Simulation summary

We ran HSE on a vanadium-on-lanthanum substitution in hexagonal lanthanum(III) oxide (remark: this method missed its lab check on levels) and found that its zero-phonon line for electron capture in charge state +2 is 2.81 eV, its relaxation energy for electron capture in charge state +2 is 1.41 eV, its mean phonon energy of the q → q − 1 electron-capture transition with q = +2 is 86 meV, its lower bound on the Huang–Rhys factor S for electron capture in charge state +2 is 16.4, its configuration-coordinate crossing-point barrier for electron capture by the +2 charge state is 0.35 eV and its PL peak position for radiative electron capture by the +2 charge state is 1.40 eV.
When SiH3Cl adsorbed on amorphous Si₂N₂O surface terminated with 1.7 NH₂, 3.4 OH and 3.4 NH groups per nm² (1.18 nm² surface unit cell, gas-phase pressure of 10 Pa) is calculated with transition-state theory on HSE06-D3(BJ)//r2SCAN+rVV10 (remark: not checked against measurements; one patch of a glass that a learned potential made; the slab has a lower form), the log10 of the fractional coverage of physisorbed or chemisorbed intact molecules in equilibrium with the gas at 250 °C, not counting reactions is -7.4.
When the gas-phase reaction B(NiPr2)3 → BH(NiPr2)2 + iPrN=CMe2 is calculated with r2SCAN-D4//PBE0-D3(BJ) (remark: not checked against measurements), the ΔH‡ (298 K), one step is 237.8 kJ/mol.
We ran LAK on r2SCAN geometries on an O atom (bonded to 1 In and 2 Ga; 3.01 Å from the defect) at an O vacancy holding two H (charge +2; as one H on metal and a hydroxyl; the missing O was bonded to 1 In, 1 Ga and 1 Zn; nearest metals Ga at 1.8 Å, In at 2.1 Å, Zn at 2.6 Å, Ga at 3.1 Å and Zn at 3.8 Å) in low-density amorphous InGaZnO₄ (4.75 g/cm³) (remark: such values missed their lab check; a learned potential made the glass) and found that its C_Q(¹⁷O) is 4.48 MHz.
We ran scalar-relativistic MP2 on an isolated pair of neutral C and Mn atoms (lowest electronic state found, relative to the separate atoms) (remark: not checked against measurements) and found that its interatomic potential at 0.35 Å is 882.5 eV, its interatomic potential at 0.4 Å is 633.1 eV, its interatomic potential at 0.45 Å is 464.0 eV, its interatomic potential at 0.5 Å is 340.9 eV, its interatomic potential at 0.6 Å is 182.2 eV and its interatomic potential at 0.7 Å is 97.98 eV.
We ran r2SCAN+rVV10 on an orthorhombic (Pca2_1) Hf₀.₅Zr₀.₅O₂(001) ferroelectric capacitor with Hf(0001) electrodes at zero bias (thickness: 8 cation planes, alloy: ordered, electrodes: hcp Hf strained to the film, model: abrupt single-domain, P reference: cubic fluorite) (remark: not checked against measurements; the electrode is strained by up to 5.1%) and found that its electric field in the film perpendicular to the interfaces (positive in the polarisation direction) is 2.2 MV/cm.
We ran harmonic transition-state theory on optB88-vdW//rev-vdW-DF2 on the reaction cyclo[C(C)CCHCHCH]* → CCHCHCHCC* on Rh(111) (remark: the same calculation in rev-vdW-DF2 missed its lab check on barriers) and found that its log₁₀ of the forward rate constant kf (s⁻¹) at 200 °C is 6.4, its log₁₀ of the forward rate constant kf (s⁻¹) at 300 °C is 7.7, its log₁₀ of the forward rate constant kf (s⁻¹) at 400 °C is 8.6 and its decadic logarithm of the backward rate coefficient in s⁻¹ at 300 °C is 3.1.
When interstitial silicon in zinc blende aluminum arsenide (F4̄3m, cubic) is calculated with DD-RSH-CAM (remark: a lower state may be missing; a charge may not be stable; this method missed its lab check), the (2+/1+) double donor level above the valence band is 1.37 eV, the (2+/1+) double donor level below the conduction band is 0.86 eV, the (1+/0) donor level above the valence band is 1.40 eV, the (1+/0) donor level below the conduction band is 0.84 eV, the (0/1-) acceptor level above the valence band is 2.09 eV and the (0/1-) acceptor level below the conduction band is 0.14 eV.
We ran r2SCAN+rVV10 on the reaction N (adatom) + As (top layer) → N (top layer) + As (adatom) (an adatom's exchange into the top layer) on clean AlAs(110) (1.36 nm² cell) (remark: not checked against measurements; a lower path may exist) and found that its forward reaction barrier, Ea,fwd is 0.26 eV and its reverse reaction barrier is 1.47 eV.
When a pair of identically oriented InSe monolayers stacked as AbbA BccB (compressive normal stress of 0.5 GPa across the layers, letters run bottom to top, capital letters denote anions) is calculated with LDA (remark: not checked against measurements), the vdW gap d_vdW (atomic plane to atomic plane) is 2.790 Å, the Δφ (electrostatic potential in vacuum, above minus below) is -16.5 mV, the rigid-layer shear mode frequency is 16.1 cm⁻¹, the rigid-layer LBM frequency is 28.1 cm⁻¹ and the change in average atomic-site electrostatic potential from the bottom layer to the top layer is -18.5 mV.
We ran HSE06-D3(BJ)//r2SCAN+rVV10 with a CCSD(T) cluster correction on the etch step (*Ge)3GeCl + HF(g) → (*Ge)3GeF + HCl(g) (HF replacing Cl) on Cl-covered Ge(111) with one adatom bound to each topmost Ge (A_cell = 1.25 nm²) (remark: not checked against measurements) and found that its reactant adsorption energy (negative if bound) is -0.11 eV, its E_rxn (non-interacting products minus non-interacting reactants) is 0.43 eV, its final-state energy relative to the separated reactants (products still adsorbed) is 0.21 eV and its E_des of the gaseous product is 0.22 eV.
When interstitial carbon in monoclinic hafnium dioxide (total spin moment of 0 μB in the +2 charge state and 1 μB in the +1 charge state) is calculated with r²SCAN (remark: from an extrapolated curve; such barriers missed their lab check, and real ones can be far lower), the height of the crossing point above the initial-state minimum in the configuration coordinate diagram, electron capture at q = +2 is 0.11 eV.
We ran HSE06 + transition-state theory with a kT/h prefactor on a near-interface trivalent carbon defect (C in place of a top-layer Si, bound to three C) in model 4 of the polar-face SiO₂/4H-SiC stack (0.9 Å into the 4H-SiC from interface 1, the Si face, (0001), of 4H-SiC against SiO2, total charge 0, reaction: C-H + H2O → C-OH + H2) (remark: one path at one site in one model; not checked against measurements) and found that its log10(kf/s⁻¹) with zero-point energy correction at 125 °C is -45.9 and its log10(kf/s⁻¹) with zero-point energy correction at 400 °C is -21.6.
We ran scalar-relativistic r2SCAN on an isolated pair of neutral H and As atoms (lowest electronic state found, spin-unrestricted) and found that its expectation value of the total spin-squared operator S² at r = 1.2 Å is 2.01 and its expectation value of the total spin-squared operator S² at r = 1.3 Å is 2.01.
When the reaction N-H* + Ru(EtCp)2 → N-Ru(EtCp)* + EtCpH (Ru(EtCp)2 = bis(ethylcyclopentadienyl)ruthenium) at a full inhibitor layer of acetic acid (bound by AcOH + NH2* → C2H3O2* + NH3; 4.3 per nm²) on a-Si₃N₄ surface bearing 4.3 NH₂ groups and 4.3 NH groups per nm² (in-plane cell area 1.16 nm²) is calculated with optB88-vdW//r2SCAN+rVV10 (remark: not checked against measurements; its edge-sharing tetrahedra may be unusually reactive; one patch of a glass that a learned potential made; the slab has a lower form), the ΔEr for forming the adsorbed products from the non-interacting reactants is 1.05 eV and the reaction energy to the fully separated products, referenced to the separated reactants is 1.93 eV.
When the reaction CCHCH2CHCCH2CH2CHO* + O* → CCHCH2CHCCH2CH2CO* + OH* on Ir(111) is calculated with rev-vdW-DF2 (remark: this method missed its lab check), the activation energy relative to the separately adsorbed reactants is 0.68 eV.